First-principles data

At the DFT (PBE) level, Li4AgBr5 (R-3m) (in the unit cell of Li4AgCl5) shows a mean distance to the nearest neighbour of 2.607 Å and a mean distance from the Br site to its 6 nearest neighbours of 2.628 Å. At the DFT (PBEsol) level, a nanosheet of Ga2SeTe2 (in the unit cell of Sb2SeTe2) shows a mean distance to the nearest neighbour of 2.757 Å, a height between the outermost atoms of 6.112 Å and a mean distance from the Ga site to its 6 nearest neighbours of 2.859 Å.